At the r2SCAN meta-GGA level, Zr$_{5}$PdSb$_{3}$ [#193] shows a reflectance (450 nm) of 42 %, a reflectance (550 nm) of 49 %, a reflectance (633 nm) of 53 % and a reflectance (650 nm) of 53 %.
According to r2SCAN meta-GGA, HfPd$_{2}$Au$_{6}$ [#12] has a reflectance (450 nm) of 54 %, a reflectance (550 nm) of 54 %, a reflectance (633 nm) of 54 % and a reflectance (650 nm) of 55 %.
At the r2SCAN meta-GGA level, Pt$_{7}$AuBi$_{2}$Sb$_{2}$ [#139] shows a reflectance (450 nm) of 56 %, a reflectance (550 nm) of 63 %, a reflectance (633 nm) of 68 % and a reflectance (650 nm) of 69 %.
According to r2SCAN meta-GGA, YRhSb$_{2}$ [#129] has a reflectance (450 nm) of 49 %, a reflectance (550 nm) of 50 %, a reflectance (633 nm) of 60 % and a reflectance (650 nm) of 61 %.
At the r2SCAN meta-GGA level, MoPd$_{4}$Pt$_{5}$ [#123] shows a reflectance (450 nm) of 68 %, a reflectance (550 nm) of 73 %, a reflectance (633 nm) of 75 % and a reflectance (650 nm) of 76 %.
At the r2SCAN meta-GGA level, Ta$_{5}$NiRu$_{6}$ [#71] shows a reflectance (450 nm) of 58 %, a reflectance (550 nm) of 55 %, a reflectance (633 nm) of 56 % and a reflectance (650 nm) of 57 %.
At the r2SCAN meta-GGA level, CaGa2 [P63/mmc] shows a reflectance (450 nm) of 66 %, a reflectance (550 nm) of 71 %, a reflectance (633 nm) of 67 % and a reflectance (650 nm) of 66 %.
At the r2SCAN meta-GGA level, Y$_{2}$CoAl [#123] shows a reflectance (450 nm) of 52 %, a reflectance (550 nm) of 49 %, a reflectance (633 nm) of 50 % and a reflectance (650 nm) of 50 %.